* hexagonal silver nickelate in P6$_3$/mmc: GGA-PBEsol magnetic moment 0.2 μB/atom
* MnAg in Pm-3m: DFT-LDA (remark: not the ground state) magnetic moment 1.9 μB/atom
* Na$_5$FeF$_8$ (sodium iron fluoride) in R-3m: r²SCAN magnetic moment 0.4 μB/atom
* Re-Mn-Al-Sn compound ReMnAl$_2$Sn$_2$ in P-4m2: rSCAN magnetic moment 0.5 μB/atom